At the LAK on r2SCAN geometries level, an In atom (bonded to 5 O; 3.77 Å from the defect) at an O vacancy (charge +2; the missing O was bonded to 1 In, 1 Ga and 1 Zn; nearest metals In at 2.4 Å, Zn at 2.5 Å, Ga at 3.0 Å, Ga at 3.4 Å and Zn at 3.8 Å) in amorphous InGaZnO4 of low density (4.75 g/cm³) (remark: such values missed their lab check, which had only other elements; a learned potential made the glass; includes a lasting rearrangement of the glass) shows a ¹¹⁵In nuclear quadrupole coupling constant (C_Q) of 327 MHz.